First-principles data

compound & case & method & remark & core-level Zn 2p binding-energy shift (relative to its element's mean in the defect-free film) [eV] \\
\hline
amorphous InGaZnO4 quenched at 270 K/ps & Zn atom (neighbours O at 1.91, 1.96, 1.99 and 2.03 Å; nearest metal Zn at 3.05 Å), quenched structure 6, no defects & LAK ΔSCF on r²SCAN geometries & not checked against measurements; a learned potential made the glass & -0.54 \\